Compound	Case	Functional	Result
WS2 (tungsten disulfide)	substitutional arsenic on the sulfur site (AsS) in a sheet, 1 in 24	GFN1-xTB (tight binding)	calculated max. energy gap near EF 2.113 eV; calculated energy separation between the highest filled and lowest empty states 0.000 eV
MnP-type cobalt arsenide(010) surface	3.4 Å film	DFT (PBEsol)	mean density of states in a window of roughly ±0.4 eV centred on EF 0.698 states/eV per atom